* (001) slab in vacuum with 2 cation layers cleaved from bulk θ-Al2O3 (space group C2/m), 11.8 x 2.9 x 5.6 Å reference cell for hkl, uncovered surfaces: LDA on r2SCAN+rVV10 geometries (remark: not checked against measurements) energy of the crystal that it was cut from relative to the bulk α (corundum, R-3c) phase 127.8 meV per cation